Computed values

1. a single Ti adatom on one layer of pseudomorphic Ti on Ta(110): transition-state theory on r2SCAN+rVV10 with PBEsol's prefactor (remark: not checked against measurements; functionals disagree on its spin; the added element's arrangement is assumed) hopping rate per path in the easiest direction at 25 °C 6.5e+09 s⁻¹, hopping rate per path in the easiest direction at 100 °C 2.2e+10 s⁻¹, hopping rate per path in the easiest direction at 250 °C 8.5e+10 s⁻¹
2. clean (0001) surface of ruthenium, surface Ru atom (bonded to 9 Ru, and to O and C of the adsorbate; level with the adsorbate-free surface's top heavy atom; one of 3 alike) beside intact adsorbed tricarbonyl(2,3-dimethylbutadiene)ruthenium, coverage 0.99 per nm²: r2SCAN+rVV10 (remark: at best metastable, as a reacted form is lower) min. Ru-Ru bond distance 2.55 Å, longest Ru–Ru bond length 2.77 Å, ruthenium–oxygen bond distance to the adsorbate 2.13 Å, ruthenium–carbon bond distance to the adsorbate 2.14 Å
3. a-Si$_{3}$N$_{4}$ surface bearing 4.3 NH$_{2}$ groups and 4.3 NH groups per nm², HfCl4 adsorbed on a full inhibitor layer of butanal (bound by butanal → C4H8O*; 0.9 per nm²), 1.16 nm² cell: optB88-vdW//r2SCAN+rVV10 (remark: not checked against measurements; one patch of a glass that a learned potential made; the slab has a lower form) adsorption energy of the intact molecule, negative when bound -1.86 eV
4. clean (0001) surface of cobalt, surface Co atom (bonded to 9 Co, and to O of the adsorbate; level with the adsorbate-free surface's top heavy atom; one of 3 alike) beside the adsorbed product of the step MoOCl4 → MoOCl3* + Cl*, coverage 1.19 per nm²: r2SCAN ΔSCF on r2SCAN+rVV10 geometries (remark: its lab check passed, but had no case like this; its calibration, in a metal, may not carry over; the product may have lower forms; about the mean of a spin-split line) Co 2p3/2 binding energy (referenced to the Fermi level, calibrated to one measured line) 778.36 eV